At the ωB97X-D3(BJ) level, the entrance-channel complex of the gas-phase WO₂Cl₂ + Al(C₂H₅)₃ → WO₂(C₂H₅)Cl + Al(C₂H₅)₂Cl exchange reaction (singlet) shows an entropy relative to the separated reactants at 298 K and 1 bar of -204.7 J/(mol K), a length of the additional O-Al bond between the two reactants of 1.91 Å, an O–Al Mayer BO (additional inter-reactant bond) of 0.53 and a net charge of the first reactant fragment from Hirshfeld population analysis of 0.09 e.

At the ωB97X-D3(BJ) level, the product complex of the gas-phase ligand exchange PtHF5 + AlH3 → PtH2F4 + AlH2F (triplet) (remark: a species has a lower, rearranged form) shows an entropy relative to the separated reactants at 298 K and 1 bar of -144.0 J/(mol K).

At the ωB97X-D3(BJ) level, an intermediate in the gas-phase ligand-exchange reaction NbI₅ + Al(C₂H₅)₃ → Nb(C₂H₅)I₄ + Al(C₂H₅)₂I (singlet, with both the old and the new bonds) shows an entropy relative to the separated reactants at 298 K and 1 bar of -216.5 J/(mol K), a length of the additional Nb-H bond between the two reactants of 2.15 Å, a Nb–H Mayer BO (additional inter-reactant bond) of 0.17 and a net charge of the first reactant fragment from Hirshfeld population analysis of 0.15 e.

At the ωB97X-D3(BJ) level, the reactant complex of the gas-phase protolysis TiCp(OH)Cl2 + H2O → TiCp(OH)2Cl + HCl (singlet) shows an entropy relative to the separated reactants at 298 K and 1 bar of -132.5 J/(mol K) and a net charge of the first reactant fragment from Hirshfeld population analysis of -0.07 e.

According to ωB97X-D3(BJ), the product complex of the gas-phase ligand exchange Ni(tmeda)Cl2 + SiH2I2 → Ni(tmeda)ClI + SiH2ClI (triplet; tmeda: tetramethylethylenediamine) has an entropy relative to the separated reactants at 298 K and 1 bar of -171.8 J/(mol K), a net charge of the first reactant fragment from Hirshfeld population analysis of 0.24 e and a net spin population on the first reactant fragment of 1.93.

At the ωB97X-D3(BJ) level, the post-reactive complex for NbF₅ + Ga(CH₃)₃ → Nb(CH₃)F₄ + Ga(CH₃)₂F (ligand exchange, gas phase) (singlet) shows an entropy relative to the separated reactants at 298 K and 1 bar of -166.4 J/(mol K), a length of the additional F-Ga bond between the two reactants of 1.99 Å, a F–Ga Mayer BO (additional inter-reactant bond) of 0.36 and a net charge of the first reactant fragment from Hirshfeld population analysis of -0.19 e.

According to ωB97X-D3(BJ), the reactant complex of the gas-phase protolysis SiH(N(CH3)2)3 + HCOOH → Si(N(CH3)2)3(OCHO) + H2 (singlet) has an entropy relative to the separated reactants at 298 K and 1 bar of -165.2 J/(mol K) and a net charge of the first reactant fragment from Hirshfeld population analysis of 0.10 e.

According to ωB97X-D3(BJ), the reactant complex of the gas-phase ligand exchange SiH2(CH3)(N(CH3)2) + BH3 → SiH3N(CH3)2 + BH2CH3 (singlet) has an entropy relative to the separated reactants at 298 K and 1 bar of -166.1 J/(mol K), a length of the additional N-B bond between the two reactants of 1.64 Å, a N–B Mayer BO (additional inter-reactant bond) of 0.69 and a net charge of the first reactant fragment from Hirshfeld population analysis of 0.38 e.

According to ωB97X-D3(BJ), an intermediate in the gas-phase ligand-exchange reaction ReF₆ + AlH₃ → ReHF₅ + AlH₂F (doublet, with both the old and the new bonds) has an entropy relative to the separated reactants at 298 K and 1 bar of -138.0 J/(mol K), a length of the additional Re-Al bond between the two reactants of 3.03 Å, a Re–Al Mayer BO (additional inter-reactant bond) of 0.17, a net charge of the first reactant fragment from Hirshfeld population analysis of -0.19 e and a net spin population on the first reactant fragment of 1.00.

According to ωB97X-D3(BJ), the reactant complex of the gas-phase abstraction Al(CH3CH(CH3)O)(CH3)2 + O → Al(CH3CH(CH2)O)(CH3)2 + OH (triplet) has an entropy relative to the separated reactants at 298 K and 1 bar of -120.7 J/(mol K), a length of the additional Al-O bond between the two reactants of 1.76 Å, an Al–O Mayer BO (additional inter-reactant bond) of 1.06, a net charge of the first reactant fragment from Hirshfeld population analysis of 0.30 e and a net spin population on the first reactant fragment of 1.04.

At the ωB97X-D3(BJ) level, the precursor complex for gas-phase protolysis, MoOCl₃ + (CH₃)₂NNH₂ → MoO(CH₃N(CH₃)NH)Cl₂ + HCl (doublet) shows an entropy relative to the separated reactants at 298 K and 1 bar of -202.2 J/(mol K), a net charge of the first reactant fragment from Hirshfeld population analysis of -0.22 e and a net spin population on the first reactant fragment of 0.98.

At the ωB97X-D3(BJ) level, the reactant complex of the gas-phase protolysis ZrCl3F + HF → ZrCl2F2 + HCl (singlet) shows an entropy relative to the separated reactants at 298 K and 1 bar of -121.2 J/(mol K) and a net charge of the first reactant fragment from Hirshfeld population analysis of -0.13 e.

At the ωB97X-D3(BJ) level, the reactant complex (RC) of the protolysis Rh(NH₂)F₅(g) + NH₃(g) → Rh(NH₂)₂F₄(g) + HF(g) (doublet) (remark: spin-contaminated) shows an entropy relative to the separated reactants at 298 K and 1 bar of -136.6 J/(mol K), a length of the additional F-N bond between the two reactants of 2.11 Å, a F–N Mayer BO (additional inter-reactant bond) of 0.32, a net charge of the first reactant fragment from Hirshfeld population analysis of -0.48 e and a net spin population on the first reactant fragment of 1.76.

According to ωB97X-D3(BJ) (ωB97X-V for some structures), the post-reactive complex in the gas-phase reaction of WH₃F₃ with H₂ to give WH₄F₂ and HF (singlet) has an entropy relative to the separated reactants at 298 K and 1 bar of -117.7 J/(mol K).

At the ωB97X-D3(BJ) level, the reactant complex (RC) of the protolysis NbI₅(g) + H₂O₂(g) → Nb(OOH)I₄(g) + HI(g) (singlet) shows an entropy relative to the separated reactants at 298 K and 1 bar of -157.8 J/(mol K) and a net charge of the first reactant fragment from Hirshfeld population analysis of -0.07 e.

According to ωB97X-D3(BJ), the product complex of the gas-phase protolysis NiCp2 + HBr → NiCpBr + CpH (triplet) has an entropy relative to the separated reactants at 298 K and 1 bar of -107.9 J/(mol K), a net charge of the first reactant fragment from Hirshfeld population analysis of 0.29 e and a net spin population on the first reactant fragment of 1.89.

According to ωB97X-D3(BJ), the reactant complex of the gas-phase abstraction HfI4 + SiCl3 → HfI3 + SiCl3I (doublet) has an entropy relative to the separated reactants at 298 K and 1 bar of -172.5 J/(mol K), a length of the additional Hf-Si bond between the two reactants of 3.01 Å, a Hf–Si Mayer BO (additional inter-reactant bond) of 0.30, a net charge of the first reactant fragment from Hirshfeld population analysis of 0.06 e and a net spin population on the first reactant fragment of 0.43.

At the ωB97X-D3(BJ) level, the product complex of the gas-phase protolysis Ru(EtCp)(dmpd) + HI → Ru(dmpd)I + EtCpH (singlet; EtCpH: 1-ethylcyclopentadiene, dmpd: 2,4-dimethylpentadienyl) shows an entropy relative to the separated reactants at 298 K and 1 bar of -158.4 J/(mol K) and a net charge of the first reactant fragment from Hirshfeld population analysis of 0.25 e.

According to ωB97X-D3(BJ), the entrance-channel complex of the gas-phase Ta(CH₃)₃Cl₂ + Ga(CH₃)₃ → Ta(CH₃)₄Cl + Ga(CH₃)₂Cl exchange reaction (singlet) has an entropy relative to the separated reactants at 298 K and 1 bar of -228.5 J/(mol K), a length of the additional Ta-Ga bond between the two reactants of 2.81 Å, a Ta–Ga Mayer BO (additional inter-reactant bond) of 0.17, a length of the additional Ta-C bond between the two reactants of 2.76 Å, a Ta–C Mayer BO (additional inter-reactant bond) of 0.28 and a net charge of the first reactant fragment from Hirshfeld population analysis of -0.07 e.

At the ωB97X-D3(BJ) level, the reactant complex (RC) of the protolysis YCl₃(g) + CH₃OH(g) → Y(CH₃O)Cl₂(g) + HCl(g) (singlet) shows an entropy relative to the separated reactants at 298 K and 1 bar of -125.9 J/(mol K) and a net charge of the first reactant fragment from Hirshfeld population analysis of -0.30 e.

According to ωB97X-D3(BJ), the reactant complex (RC) of the protolysis Ti(NH₂)Cl₃(g) + NH₃(g) → Ti(NH₂)₂Cl₂(g) + HCl(g) (singlet) has an entropy relative to the separated reactants at 298 K and 1 bar of -158.8 J/(mol K) and a net charge of the first reactant fragment from Hirshfeld population analysis of -0.23 e.

According to ωB97X-D3(BJ), an intermediate in the gas-phase ligand-exchange reaction SnCl₂ + BBr₃ → SnBrCl + BBr₂Cl (singlet, with both the old and the new bonds) has an entropy relative to the separated reactants at 298 K and 1 bar of -165.6 J/(mol K) and a net charge of the first reactant fragment from Hirshfeld population analysis of 0.17 e.

According to ωB97X-D3(BJ), the reactant complex of the gas-phase ligand exchange HfH3Cl + BH3 → HfH4 + BH2Cl (singlet) has an entropy relative to the separated reactants at 298 K and 1 bar of -142.4 J/(mol K), a length of the additional Hf-B bond between the two reactants of 2.28 Å, a Hf–B Mayer BO (additional inter-reactant bond) of 0.53, a length of the additional Hf-H bond between the two reactants of 2.10 Å, a Hf–H Mayer BO (additional inter-reactant bond) of 0.29 and a length of the additional H-B bond between the two reactants of 1.26 Å.

At the ωB97X-D3(BJ) level, the entrance-channel complex of the gas-phase SiH₂F₂ + BH₃ → SiH₃F + BH₂F exchange reaction (singlet) shows an entropy relative to the separated reactants at 298 K and 1 bar of -142.8 J/(mol K), a length of the additional Si-B bond between the two reactants of 1.95 Å, a Si–B Mayer BO (additional inter-reactant bond) of 0.61, a length of the additional Si-H bond between the two reactants of 1.93 Å, a Si–H Mayer BO (additional inter-reactant bond) of 0.27 and a length of the additional H-B bond between the two reactants of 1.25 Å.